Computed values

crystal & case & theory & remark & (3-/4-) defect level above the top of the valence band [eV] & (3-/4-) defect level below the bottom of the conduction band [eV] \\
\hline
baddeleyite-type hafnium oxide & palladium substituting for hafnium, net spin 1 μB at charge -3 and 0 μB at charge -4 & DFT (r2SCAN) & it has rearranged away from the named sites; this method missed its lab check & 3.90 & 0.69 \\